Relaxed structures from a DFT study of an O vacancy near the interface of ZrO2/SiO2 on Si(001)

They can include metastable forms and reference structures, such as a clean host or a free molecule. Learned potentials proposed many of the starting structures, and made any amorphous part.

A periodic cell (H4O129Si122Zr33), relaxed in r2SCAN:
288
Lattice="10.8885 0 0 0 10.8885 0 1.0815 -0.3679 38.1182" pbc="T T T"
O 8.307 8.186 0.13
O 2.839 2.762 0.171
Si 9.488 9.303 0.237
Si 4.001 3.904 0.325
Si 7.168 7.042 0.362
Si 1.965 7.051 0.388
Si 4.053 9.411 0.402
Si 1.568 1.777 0.45
Si 7.485 1.848 0.617
Si 9.165 3.613 0.622
Si 2.798 0.08 1.618
Si 0.216 8.166 1.556
Si 8.486 0.048 1.702
Si 5.646 2.828 1.688
Si 8.255 5.451 1.727
Si 5.619 8.229 1.694
Si 2.998 5.496 1.756
Si 0.081 2.809 1.884
Si 4.244 1.405 2.987
Si 9.735 6.821 2.985
Si 1.508 9.559 3.006
Si 7.019 9.599 3.022
Si 1.536 4.193 3.104
Si 4.337 6.852 3.121
Si 9.763 1.325 3.204
Si 6.912 4.17 3.151
Si 5.615 0.051 4.378
Si 2.906 2.764 4.396
Si 8.327 2.752 4.436
Si 0.173 5.528 4.446
Si 2.9 8.225 4.389
Si 8.375 8.198 4.368
Si 0.236 -0.023 4.504
Si 5.627 5.512 4.54
Si 1.586 1.397 5.806
Si 6.961 1.397 5.778
Si 4.236 4.114 5.809
Si 9.711 4.121 5.789
Si 1.546 6.878 5.783
Si 7.039 6.871 5.819
Si 9.711 9.525 5.801
Si 4.272 9.574 5.772
Si 8.341 0.029 7.119
Si 5.619 2.758 7.148
Si 11.082 2.756 7.147
Si 2.887 5.5 7.141
Si 2.936 0.044 7.175
Si 8.372 5.479 7.178
Si 5.643 8.221 7.154
Si 11.075 8.189 7.173
Si 4.299 1.406 8.54
Si 9.697 1.386 8.492
Si 1.545 4.141 8.507
Si 6.982 4.107 8.515
Si 4.274 6.834 8.506
Si 1.554 9.553 8.516
Si 7.011 9.577 8.519
Si 9.73 6.833 8.553
Si 11.039 0.004 9.848
Si 5.678 0.05 9.89
Si 8.331 2.731 9.873
Si 2.938 2.809 9.855
Si 5.629 5.469 9.88
Si 11.082 5.466 9.905
Si 2.933 8.202 9.877
Si 8.352 8.203 9.895
Si 1.546 1.404 11.096
Si 9.671 4.105 11.222
Si 1.57 6.841 11.243
Si 6.975 6.837 11.244
Si 4.34 9.555 11.222
Si 7.013 1.381 11.313
Si 4.302 4.126 11.296
Si 9.691 9.559 11.29
Si 2.951 0.106 12.425
Si 11.048 2.676 12.465
Si 2.95 5.532 12.634
Si 8.325 5.481 12.604
Si 11.094 8.194 12.605
Si 8.316 -0.018 12.726
Si 5.663 2.749 12.686
Si 5.668 8.199 12.661
Si 1.52 4.057 13.748
Si 1.657 9.626 13.772
Si 4.266 1.327 13.958
Si 9.774 1.342 13.962
Si 9.721 6.833 13.964
Si 7.002 4.136 14.064
Si 4.245 6.928 14.08
Si 6.992 9.498 14.19
Si 2.615 2.53 15.104
Si 10.927 5.201 15.108
Si 0.548 0.198 15.198
Si 8.717 2.983 15.23
Si 3.266 8.782 15.245
Si 5.079 10.415 15.27
Si 5.841 5.776 15.355
Si 8.233 7.861 15.502
O 1.556 1.406 15.648
O 9.832 4.104 15.715
O 7.047 6.783 15.802
H 0.828 5.831 16.189
O 3.059 3.335 16.446
O 8.169 2.209 16.563
O 11.191 10.256 16.596
H 5.347 -0.039 16.672
O 2.473 8.647 16.707
O 5.117 5.414 16.771
O 8.902 8.105 16.992
Si 1.278 9.366 17.563
Si 2.591 3.388 17.995
O 6.478 3.561 17.962
O 10.033 5.926 18.03
Si 7.867 2.733 18.065
O 1.069 3.99 18.107
Si 5.312 4.66 18.179
Si 9.781 7.516 18.236
O 11.217 8.259 18.263
O 9.234 3.488 18.545
O 2.669 1.905 18.61
O 3.825 4.215 18.681
Si 10.509 4.511 18.685
O 1.98 10.262 18.712
O 7.481 1.519 19.033
O 5.931 5.589 19.356
Si 2.079 0.752 19.559
O 9.005 7.747 19.671
O 0.58 1.247 19.956
O 6.66 10.102 20.033
Si 7.552 0.558 20.317
O 10.747 4.757 20.257
O 9.14 0.231 20.499
O 2.964 0.558 20.895
Si 6.395 5.198 20.862
Si 10.403 1.004 21.122
O 7.848 4.55 21.11
Si 9.216 7.998 21.268
Zr 5.994 8.815 21.364
O 5.325 4.14 21.507
O 6.381 6.658 21.585
O 10.414 8.939 21.608
O 7.104 1.217 21.715
O 3.293 5.731 21.752
O 10.038 2.392 21.94
Zr 9.74 4.452 21.874
O 4.151 8.217 21.986
O 9.345 6.596 22.132
O 7.878 8.597 22.084
O 2.889 3.121 22.215
Si 3.934 4.337 22.274
O 1.561 7.637 22.254
O 11.055 0.257 22.411
Si 3.036 7.147 22.474
O 5.357 10.311 22.641
Zr 3.197 1.001 22.82
O 11.323 4.789 23.212
Zr 0.701 9.195 23.204
Zr 7.605 6.627 23.412
O 2.588 9.937 23.37
Zr 6.609 0.856 23.621
O 4.918 1.959 23.682
O 1.641 1.778 23.825
O 3.891 4.554 23.932
Zr 10.453 1.501 24.048
O 8.884 4.855 24.009
O 6.498 5.001 23.954
O 8.441 1.982 24.108
O 3.364 7.155 24.139
O 5.909 7.607 24.143
Zr 1.879 3.799 24.23
Zr 4.46 9.18 24.221
Zr 10.448 6 24.827
O 11.486 7.804 24.78
O 8.743 7.443 24.888
O 10.664 10.587 24.868
O 6.287 10.134 24.965
Zr 5.056 5.918 25.11
O 3.771 0.291 25.173
Zr 7.559 3.607 25.18
O 10.997 3.057 25.343
O 1.4 5.435 25.563
O 6.609 1.669 25.654
Zr 4.559 2.208 25.841
O 2.722 3.009 26.006
O 5.622 4.002 26.074
Zr 2.167 7.269 26.134
O 3.746 8.716 26.115
O 6.72 6.264 26.477
O 3.785 5.977 26.663
O 9.792 5.96 26.709
O 8.618 9.747 26.678
Zr 6.823 -0.23 26.872
Zr 8.32 7.573 26.909
O 1.506 0.768 27.041
O 1.327 9.095 27.001
Zr 3.08 10.436 27.013
Zr 10.543 10.396 26.967
O 8.013 3.72 27.095
O 9.939 1.443 27.215
Zr 0.925 2.705 27.237
O 4.729 0.886 27.485
O 6.443 8.849 27.708
Zr 6.52 4.897 28.058
O 10.03 7.919 28.14
O 1.869 6.77 28.171
O 7.268 1.125 28.35
O 10.415 3.9 28.363
O 2.234 3.673 28.503
Zr 8.912 2.458 28.646
O 4.899 3.655 28.602
Zr 3.392 5.386 28.66
O 8.067 6.17 28.702
Zr 10.012 5.864 28.875
O 3.011 9.526 28.918
O 5.211 6.388 29.039
O 10.749 10.285 29.041
Zr 0.954 8.497 29.094
Zr 5.579 1.816 29.404
O 7.282 3.448 29.616
Zr 5.746 8.379 29.578
O 11.654 1.804 29.66
O 5.398 10.535 29.895
O 3.659 1.458 30.055
O 11.139 6.937 30.298
Zr 2.248 2.873 30.4
O 9.149 1.751 30.535
O 7.433 8.33 30.485
O 2.85 5.097 30.56
Zr 3.483 10.307 30.708
Zr 10.77 0.392 30.913
O 9.463 4.659 30.901
O 1.439 9.329 30.984
O 4.453 8.514 31.168
O 9.828 9.137 31.367
O 5.733 2.663 31.46
Zr 7.813 3.296 31.664
O 0.921 3.706 31.829
Si 8.31 8.721 31.77
O 1.924 0.874 31.867
Si 10.457 4.532 32.146
Zr 11.355 7.95 32.214
O 3.38 3.413 32.311
O 2.493 7.182 32.511
O 7.657 9.99 32.524
O 7.274 4.97 32.612
Zr 2.298 5.164 32.589
O 8.457 7.378 32.688
O 9.954 0.489 32.769
Si 4.751 2.706 32.762
O 11.124 5.875 32.784
O 7.645 1.759 32.898
O 3.242 9.902 33.005
Si 8.409 0.38 33.23
Si 2.754 0.541 33.244
O 4.247 1.212 33.166
O 9.709 3.633 33.294
Zr 4.149 8.082 33.258
Si 7.352 6.362 33.443
O 5.907 7.122 33.387
O 11.186 8.781 34.017
O 5.33 3.469 34.079
O 2.639 5.247 34.536
O 1.915 0.813 34.564
O 8.149 0.145 34.824
Si 9.958 3.493 34.947
O 3.521 7.628 35.084
O 11.485 2.937 35.272
O 8.746 2.595 35.499
O 9.695 4.989 35.492
Si 8.566 6.196 35.522
O 9.375 7.598 35.469
Si 10.868 8.219 35.503
O 3.422 2.626 35.581
Si 5.038 2.923 35.598
Si 2.528 6.455 35.615
O 6.132 1.706 35.749
Si 1.915 2.002 35.671
Si 7.731 1.352 35.807
O 1.019 7.014 35.765
O 5.373 3.92 36.849
O 10.964 9.258 36.778
O 7.809 6.133 36.984
O 1.813 1.314 37.135
O 2.824 5.872 37.103
O 8.072 0.866 37.297
H 5.756 9.611 37.293
H 10.742 3.625 37.403
O 4.054 7.893 38.067

A periodic cell (H4O129Si122Zr33, charge +2), relaxed in r2SCAN:
288
Lattice="10.8885 0 0 0 10.8885 0 1.0815 -0.3679 38.1182" pbc="T T T"
O 2.814 2.743 0.201
O 8.262 8.112 0.192
Si 9.419 9.25 0.231
Si 4.001 3.857 0.285
Si 1.543 1.745 0.398
Si 1.96 7.027 0.367
Si 7.116 6.973 0.354
Si 4.053 9.39 0.393
Si 7.485 1.785 0.533
Si 9.149 3.576 0.568
Si 2.779 0.053 1.609
Si 0.194 8.132 1.554
Si 8.449 0.009 1.713
Si 5.644 2.761 1.656
Si 8.234 5.389 1.721
Si 2.991 5.457 1.746
Si 5.595 8.189 1.71
Si 10.939 2.769 1.857
Si 4.229 1.368 2.964
Si 9.714 6.776 2.958
Si 1.484 9.528 2.987
Si 6.994 9.557 3.02
Si 1.519 4.149 3.067
Si 6.893 4.108 3.129
Si 4.311 6.812 3.115
Si 9.742 1.291 3.187
Si 5.593 0.017 4.383
Si 2.892 2.729 4.389
Si 8.31 2.713 4.444
Si 0.154 5.484 4.435
Si 2.874 8.193 4.393
Si 8.36 8.155 4.37
Si 5.609 5.462 4.53
Si 0.217 10.832 4.5
Si 1.568 1.364 5.793
Si 6.943 1.358 5.774
Si 4.219 4.077 5.799
Si 9.696 4.086 5.779
Si 1.523 6.837 5.769
Si 7.019 6.827 5.803
Si 4.25 9.54 5.764
Si 9.696 9.488 5.79
Si 8.325 -0.009 7.127
Si 2.87 5.466 7.145
Si 2.917 0.012 7.179
Si 5.602 2.724 7.154
Si 11.067 2.723 7.152
Si 8.355 5.444 7.182
Si 5.626 8.184 7.154
Si 11.057 8.153 7.176
Si 4.281 1.374 8.537
Si 9.681 1.354 8.486
Si 1.529 4.109 8.505
Si 6.966 4.075 8.512
Si 4.259 6.802 8.5
Si 9.71 6.802 8.548
Si 1.537 9.521 8.509
Si 6.993 9.538 8.515
Si 5.662 0.019 9.899
Si 11.023 -0.027 9.857
Si 8.317 2.7 9.886
Si 2.922 2.779 9.869
Si 5.615 5.44 9.89
Si 11.067 5.439 9.914
Si 2.919 8.174 9.885
Si 8.335 8.169 9.909
Si 1.531 1.369 11.098
Si 9.656 4.079 11.223
Si 1.557 6.815 11.242
Si 4.327 9.522 11.221
Si 6.997 1.35 11.316
Si 4.289 4.097 11.301
Si 6.959 6.806 11.251
Si 9.675 9.531 11.291
Si 2.937 0.077 12.447
Si 11.037 2.649 12.484
Si 8.31 5.449 12.63
Si 2.937 5.51 12.645
Si 11.08 8.166 12.618
Si 8.302 -0.047 12.738
Si 5.651 2.724 12.703
Si 5.657 8.174 12.679
Si 1.506 4.041 13.749
Si 1.643 9.592 13.78
Si 4.254 1.303 13.968
Si 9.76 1.312 13.964
Si 9.711 6.807 13.969
Si 6.987 4.105 14.081
Si 4.225 6.912 14.084
Si 6.98 9.475 14.198
Si 2.604 2.522 15.126
Si 10.922 5.181 15.133
Si 0.537 0.172 15.225
Si 8.707 2.947 15.267
Si 3.253 8.768 15.276
Si 5.076 10.403 15.292
Si 5.821 5.759 15.383
Si 8.233 7.84 15.526
O 1.54 1.39 15.628
O 9.826 4.074 15.698
O 7.043 6.76 15.779
H 0.83 5.814 16.203
O 3.045 3.331 16.449
O 8.177 2.168 16.587
O 11.19 10.231 16.607
H 5.36 -0.047 16.687
O 2.467 8.636 16.722
O 5.081 5.431 16.783
O 8.903 8.091 16.994
Si 1.274 9.352 17.603
O 6.492 3.592 17.883
Si 2.585 3.38 18.015
O 10.023 5.912 18.009
Si 7.856 2.737 18.087
O 1.066 3.989 18.099
Si 5.314 4.66 18.192
Si 9.775 7.496 18.258
O 11.215 8.234 18.265
O 9.236 3.481 18.534
O 2.659 1.887 18.593
O 3.831 4.196 18.682
Si 10.507 4.508 18.701
O 1.976 10.259 18.727
O 7.414 1.56 19.065
O 5.947 5.584 19.349
Si 2.078 0.754 19.583
O 8.995 7.744 19.671
O 0.581 1.254 19.961
O 6.646 10.118 20.046
Si 7.533 0.574 20.338
O 10.754 4.776 20.257
O 9.131 0.274 20.466
O 2.974 0.571 20.903
Si 6.412 5.221 20.87
Si 10.39 1.028 21.124
O 7.864 4.568 21.099
Si 9.224 8.023 21.27
Zr 5.989 8.842 21.403
O 5.335 4.168 21.503
O 6.4 6.69 21.568
O 10.435 8.962 21.564
O 7.107 1.22 21.744
O 3.296 5.758 21.746
O 10.04 2.424 21.932
Zr 9.749 4.479 21.893
O 4.139 8.243 21.945
O 9.357 6.622 22.129
O 7.896 8.628 22.091
O 2.914 3.138 22.214
Si 3.943 4.368 22.27
O 1.556 7.654 22.258
O 11.018 0.275 22.418
Si 3.037 7.177 22.466
O 5.336 10.345 22.674
Zr 3.219 1.025 22.836
O 11.338 4.812 23.212
Zr 0.7 9.22 23.194
Zr 7.62 6.668 23.414
O 2.586 9.963 23.375
Zr 6.617 0.867 23.655
O 4.933 1.981 23.719
O 1.646 1.798 23.808
O 3.897 4.597 23.923
O 6.506 5.039 23.926
O 8.897 4.884 24.005
Zr 10.461 1.536 24.058
O 8.445 2.013 24.102
O 3.371 7.205 24.135
O 5.91 7.651 24.111
Zr 1.896 3.821 24.232
Zr 4.446 9.217 24.252
Zr 10.465 6.026 24.833
O 11.496 7.84 24.785
O 8.765 7.474 24.879
O 10.676 10.614 24.864
O 6.277 10.149 24.996
Zr 7.559 3.637 25.149
Zr 5.062 5.951 25.088
O 3.759 0.309 25.202
O 11.026 3.088 25.344
O 1.421 5.468 25.564
O 6.631 1.683 25.678
Zr 4.582 2.216 25.877
O 2.747 3.025 25.996
O 5.633 4.03 26.049
Zr 2.168 7.306 26.14
O 3.759 8.742 26.16
O 6.737 6.286 26.44
O 3.796 6.013 26.647
O 8.636 9.778 26.647
O 9.824 6.006 26.715
Zr 6.833 -0.229 26.897
Zr 8.334 7.601 26.898
Zr 10.552 10.426 26.938
O 1.521 0.79 27.032
O 1.327 9.13 27.027
O 8.038 3.753 27.061
Zr 3.08 10.457 27.055
O 9.971 1.477 27.183
Zr 0.969 2.741 27.248
O 4.768 0.864 27.503
O 6.532 8.822 27.73
Zr 6.535 4.915 28.017
O 1.899 6.837 28.194
O 10.023 7.963 28.155
O 10.444 3.941 28.349
O 7.322 1.129 28.359
O 2.299 3.744 28.466
Zr 8.938 2.504 28.587
O 4.948 3.619 28.564
Zr 3.386 5.463 28.642
O 8.066 6.189 28.676
Zr 10.01 5.894 28.894
O 5.238 6.372 29.01
O 2.897 9.608 29.026
Zr 0.901 8.532 29.136
O 10.655 10.342 29.064
Zr 5.65 1.864 29.381
O 0.912 1.878 29.543
O 7.324 3.484 29.595
Zr 5.819 8.307 29.581
O 5.454 10.466 29.869
O 3.767 1.474 30.074
O 11.134 6.974 30.295
Zr 2.387 2.935 30.367
O 9.277 1.894 30.503
O 2.94 5.086 30.557
O 7.423 8.122 30.595
Zr 3.636 10.312 30.727
Zr 10.925 0.512 30.791
O 9.546 4.698 30.908
O 1.076 9.4 31.057
O 4.518 8.455 31.178
O 5.846 2.588 31.454
Zr 7.922 3.3 31.617
O 1.998 0.885 31.811
O 1.04 3.692 31.811
Si 10.572 4.52 32.123
Si 7.823 8.467 32.118
O 3.495 3.384 32.31
Zr 11.291 7.919 32.314
O 9.321 7.995 32.34
O 7.546 10.036 32.371
O 9.953 0.172 32.544
O 2.514 7.171 32.477
O 7.282 4.981 32.554
Zr 2.453 5.151 32.634
Si 4.841 2.622 32.731
O 11.234 5.826 32.804
O 7.813 1.754 32.855
O 3.238 9.84 32.95
Si 8.442 0.295 33.095
O 4.296 1.136 33.128
O 6.771 7.688 33.123
Si 2.782 0.484 33.197
O 9.79 3.588 33.24
Zr 4.157 7.933 33.251
O 5.024 6.067 33.508
Si 6.676 6.063 33.58
O 5.448 3.326 34.074
O 11.299 8.721 34.148
O 1.924 0.815 34.499
O 2.446 5.209 34.612
O 8.214 0.055 34.712
Si 9.95 3.459 34.89
O 3.343 7.659 35.088
O 11.484 2.929 35.277
O 9.53 4.928 35.427
O 9.246 7.506 35.368
O 8.789 2.497 35.455
Si 8.382 6.12 35.465
Si 10.758 8.123 35.526
Si 1.928 1.99 35.611
O 3.466 2.564 35.569
Si 5.093 2.799 35.569
Si 2.401 6.452 35.637
Si 7.79 1.238 35.719
O 6.179 1.577 35.759
O 11.767 6.931 35.965
O 5.418 3.812 36.827
O 10.793 9.212 36.783
O 7.73 6.091 36.998
O 1.815 1.293 37.089
O 2.825 5.851 37.108
O 8.141 0.752 37.227
H 5.766 9.587 37.291
H 10.745 3.638 37.374
O 4.051 7.873 38.092

A periodic cell (H4O129Si122Zr33, charge +1, net moment 1 μB), relaxed in r2SCAN:
288
Lattice="10.8885 0 0 0 10.8885 0 1.0815 -0.3679 38.1182" pbc="T T T"
O 2.97 2.636 0.217
Si 4.129 3.781 0.318
Si 2.116 6.965 0.344
Si 9.607 9.115 0.269
Si 1.728 1.618 0.498
Si 4.215 9.326 0.459
Si 7.57 1.664 0.682
Si 7.198 6.802 0.655
Si 9.266 3.397 0.785
Si 0.358 8.023 1.577
Si 5.746 2.688 1.73
Si 3.096 5.37 1.729
Si 8.528 10.704 1.744
Si 2.935 10.837 1.694
Si 5.726 8.16 1.832
Si 8.378 5.238 1.909
Si 0.219 2.606 1.963
Si 9.858 6.703 3.048
Si 4.352 1.289 3.053
Si 1.651 4.062 3.125
Si 1.62 9.421 3.052
Si 9.866 1.109 3.233
Si 4.422 6.688 3.156
Si 7.124 9.47 3.172
Si 6.986 3.972 3.261
Si 3.004 2.646 4.442
Si 2.999 8.076 4.43
Si 8.435 2.556 4.484
Si 0.289 5.383 4.486
Si 8.49 8.05 4.457
Si 5.698 10.829 4.465
Si 5.708 5.365 4.598
Si 0.337 10.698 4.563
Si 1.673 1.27 5.838
Si 9.805 3.973 5.811
Si 1.642 6.74 5.83
Si 4.352 9.438 5.821
Si 7.06 1.258 5.856
Si 4.318 3.982 5.87
Si 7.122 6.727 5.87
Si 9.815 9.384 5.877
Si 0.282 2.624 7.183
Si 5.708 2.632 7.197
Si 8.461 5.331 7.209
Si 2.972 5.37 7.194
Si 0.284 8.045 7.227
Si 5.729 8.091 7.197
Si 3.016 10.806 7.21
Si 8.435 10.778 7.181
Si 9.783 1.265 8.533
Si 1.621 4.015 8.547
Si 4.355 6.712 8.546
Si 4.377 1.282 8.573
Si 7.064 3.984 8.555
Si 9.808 6.696 8.586
Si 1.635 9.432 8.553
Si 7.09 9.447 8.565
Si 5.753 -0.068 9.92
Si 8.408 2.608 9.905
Si 3.016 2.686 9.888
Si 5.71 5.35 9.912
Si 11.155 5.34 9.941
Si 3.012 8.086 9.908
Si 8.431 8.074 9.927
Si 11.12 10.77 9.883
Si 1.621 1.285 11.126
Si 9.735 3.989 11.249
Si 4.407 9.45 11.245
Si 7.082 1.268 11.339
Si 4.375 4.012 11.322
Si 1.639 6.729 11.264
Si 7.044 6.725 11.272
Si 9.764 9.442 11.316
Si 3.023 -0.005 12.459
Si 11.111 2.56 12.479
Si 3.02 5.427 12.647
Si 8.389 5.37 12.625
Si 11.167 8.082 12.629
Si 5.733 2.639 12.711
Si 5.73 8.099 12.67
Si 8.383 10.758 12.742
Si 1.578 3.955 13.742
Si 1.714 9.523 13.802
Si 4.333 1.226 13.987
Si 9.83 1.238 13.976
Si 9.782 6.728 13.976
Si 7.053 4.045 14.082
Si 4.293 6.85 14.082
Si 7.044 9.398 14.194
Si 2.669 2.438 15.102
Si 10.996 5.099 15.113
Si 0.601 0.104 15.216
Si 8.775 2.894 15.225
Si 3.321 8.696 15.283
Si 5.145 10.315 15.297
Si 5.878 5.702 15.35
Si 8.278 7.767 15.486
O 1.614 1.311 15.646
O 9.906 3.995 15.714
O 7.103 6.681 15.808
H 0.918 5.725 16.18
O 3.083 3.276 16.429
O 8.205 2.132 16.552
O 11.242 10.173 16.615
H 5.434 -0.143 16.695
O 5.082 5.399 16.741
O 2.535 8.583 16.75
O 8.954 8.059 16.956
Si 1.32 9.289 17.597
O 6.526 3.607 17.86
O 10.05 5.85 17.942
Si 7.864 2.711 18.025
Si 2.607 3.312 17.977
O 1.085 3.912 18.1
Si 5.305 4.63 18.138
Si 9.813 7.436 18.196
O 11.256 8.165 18.262
O 9.239 3.428 18.543
O 2.695 1.821 18.564
Si 10.52 4.454 18.645
O 3.841 4.14 18.66
O 1.984 10.191 18.762
O 7.366 1.533 18.982
O 5.884 5.566 19.327
Si 2.087 0.715 19.563
O 9 7.64 19.611
O 0.59 1.256 19.911
O 6.641 10.061 19.912
Si 7.54 0.508 20.201
O 10.729 4.77 20.208
O 9.143 0.224 20.286
Si 6.317 5.202 20.841
O 2.938 0.576 20.917
Si 10.346 1.011 21.008
O 7.785 4.609 21.115
Si 9.202 7.974 21.19
Zr 5.936 8.817 21.265
O 5.282 4.134 21.517
O 10.401 8.936 21.466
O 7.172 1.133 21.633
O 6.262 6.665 21.555
O 9.945 2.396 21.822
Zr 9.697 4.454 21.805
O 3.286 5.72 21.854
O 4.088 8.23 21.999
O 7.836 8.566 21.961
O 9.351 6.617 22.127
O 2.804 3.172 22.222
O 10.906 0.261 22.338
Si 3.92 4.315 22.337
O 1.499 7.611 22.254
Si 2.981 7.155 22.492
O 5.383 10.271 22.543
Zr 3.114 1.095 22.859
O 11.249 4.799 23.135
Zr 11.525 9.244 23.099
Zr 7.53 6.642 23.318
O 2.507 9.959 23.322
O 4.967 2.011 23.421
Zr 6.58 0.879 23.508
O 1.445 1.811 23.762
O 8.801 4.909 23.946
Zr 10.322 1.533 23.952
O 8.341 2.079 24.017
O 3.905 4.469 24.027
O 6.411 5.069 23.998
O 5.843 7.632 24.131
Zr 4.395 9.22 24.118
Zr 1.793 3.789 24.216
O 3.302 7.175 24.161
Zr 10.42 6.083 24.64
O 11.39 7.917 24.713
O 8.641 7.519 24.766
O 10.488 10.607 24.776
O 6.129 10.21 24.901
O 3.655 0.478 25.001
Zr 7.481 3.666 25.114
Zr 4.983 6.016 25.155
O 10.846 3.131 25.287
O 6.478 1.782 25.535
Zr 4.403 2.437 25.504
O 1.352 5.553 25.457
O 2.544 3.091 26.044
O 3.61 8.9 26.021
Zr 2.042 7.424 26.076
O 5.557 4.159 26.18
O 9.753 6.103 26.543
O 6.559 6.49 26.563
O 8.372 9.856 26.568
Zr 6.578 -0.05 26.775
O 3.753 6.267 26.796
Zr 8.246 7.707 26.756
Zr 10.344 10.389 26.828
Zr 2.958 -0.24 26.862
O 1.286 0.831 26.91
O 1.237 9.219 26.922
O 7.943 3.881 27.034
O 9.752 1.486 27.104
Zr 11.647 2.752 27.152
O 4.592 1.045 27.386
O 6.153 9.078 27.745
O 9.962 8.213 27.847
Zr 6.523 5.038 28.038
O 1.514 6.799 28.066
O 7.102 1.26 28.267
O 10.28 4.024 28.338
O 2.071 3.755 28.426
Zr 8.776 2.536 28.502
Zr 3.12 5.372 28.541
Zr 10.105 6.049 28.589
O 8.144 6.319 28.591
O 4.769 4.065 28.726
O 2.709 9.86 28.864
Zr 11.695 8.699 29.024
O 10.511 10.425 28.969
Zr 5.422 2.007 29.286
O 11.529 1.99 29.545
O 7.169 3.535 29.49
Zr 5.859 8.833 29.671
O 5.271 -0.058 29.94
O 3.488 1.707 29.922
O 5.653 6.583 29.869
O 10.859 7.231 30.186
O 9.009 1.858 30.403
Zr 2.072 3.069 30.427
O 2.466 5.249 30.41
O 7.638 9.045 30.445
Zr 3.306 10.573 30.6
Zr 10.695 0.557 30.696
O 4.197 8.747 30.903
O 0.994 9.567 30.954
O 9.379 4.531 31.35
O 5.719 2.496 31.393
Zr 7.76 3.286 31.502
Si 5.82 6.251 31.49
O 1.786 1.076 31.796
O 6.733 5.023 31.862
Si 7.694 8.689 32.032
O 3.472 3.619 32.104
O 0.946 3.783 32.065
O 6.338 7.706 32.224
Zr 11.046 8.09 32.225
O 4.393 6.221 32.281
O 9.727 0.03 32.385
O 9.05 7.969 32.411
Si 10.487 4.597 32.485
Zr 2.395 5.413 32.518
O 2.217 7.493 32.487
Si 4.718 2.774 32.655
O 11.147 6.048 32.769
O 3.082 10.037 32.828
O 7.854 1.862 32.898
O 7.328 10.027 32.881
Zr 3.981 8.187 32.971
O 4.085 1.341 33.088
Si 8.378 0.368 33.211
Si 2.612 0.66 33.163
O 9.939 3.94 33.857
O 5.371 3.437 34.006
O 11.202 9.042 34.035
O 1.857 0.881 34.544
O 2.551 5.318 34.496
O 8.552 0.352 34.829
O 3.756 7.611 34.887
Si 10.245 3.634 35.413
O 9.572 7.54 35.447
Si 5.204 2.874 35.539
Si 2.686 6.549 35.525
Si 11.006 8.391 35.461
O 3.612 2.483 35.62
O 11.727 2.969 35.621
O 6.391 1.746 35.66
Si 2.092 1.924 35.77
O 1.268 7.308 35.775
Si 7.988 1.447 35.869
O 8.963 2.762 35.883
O 10.196 5.078 36.196
Si 9.363 6.398 36.53
O 5.49 3.824 36.851
O 10.927 9.283 36.855
O 2.974 5.914 37.002
O 2.038 1.091 37.164
O 7.919 6.019 37.185
O 8.171 0.777 37.324
H 5.961 9.535 37.38
H 10.929 3.389 37.614
O 9.71 7.283 38.042
O 4.23 7.812 38.101
